First-principles data

Task: estimate the DFT (PBEsol) result for a (001) slab of cubic CoS₂ (Pa3̄) (10.8 Å film).
Answer: net magnetization 0.00 μB per atom

Task: estimate the rev-vdW-DF2 result for CrPt3Se8 (P2/m).
Answer: net magnetization 0.22 μB per atom

Q: What does PBEsol+U give for a two-dimensional structure of orthorhombic VCrO₂Cl₂ (Pmm2) (2 layers)?
A: The net magnetization is 0.83 μB per atom.

Task: estimate the DFT (PBE) result for a (100) slab of rutile VO₂ (P4₂/mnm) (11.3 Å film).
Answer: net magnetization 0.33 μB per atom

Task: estimate the LDA+U result for orthorhombic MnSeO₄ (Cmcm).
Answer: net magnetization 0.83 μB per atom

Task: estimate the HSEsol result for a (112̄0) slab of hexagonal MnTe (P6₃/mmc) (8.3 Å film) (remark: not the ground state).
Answer: net magnetization 2.44 μB per atom

Task: estimate the PW91 result for chi-WCo₃.
Answer: net magnetization 0.20 μB per atom

Q: What does DFT-LDA give for a two-dimensional structure of monoclinic VCrP₂Se₈ (C2) (1 layer)?
A: The net magnetization is 0.39 μB per atom.